| compound | space group | system | theory | BEEF-vdW ensemble spread of the Cl* binding energy [eV] |
|---|---|---|---|---|
| Mg7In4 | P-6m2 | (10-10) surface | the study of adsorption in BEEF-vdW (on RPBE's structures) | 0.29 |